Computed values

| crystal | space group | theory | V/N [A^3/atom] |
|---|---|---|---|
| Be2AlNbN4 | I-42m | r2SCAN+rVV10 | 10 |
| Ba3RhAs3 | C2/m | r2SCAN | 29 |